Simulation summary

PBE gives the (100) facet of TiVO4 (space group I-4m2, No. 119) (7.5 Å thick) a net magnetic moment of 0.15 μB/atom.

PBE gives a neutral Sb antisite on the Bi site (Sb_Bi) in a sheet of BiSbTe3 (supercell size: 35 atoms) a height between the outermost atoms of 7.496 Å, a mean outward shift of the defect site's first shell of neighbours of -0.058 Å and a largest shift of a host atom of 0.102 Å.

MACE-MPA-0 (machine-learned potential) gives Mg4Sn3SiN8 (space group P3m1, No. 156) a formation energy of -0.47 eV/atom.

HSE06 gives NdOI (space group P4/nmm) a net magnetic moment of 1.00 μB/atom.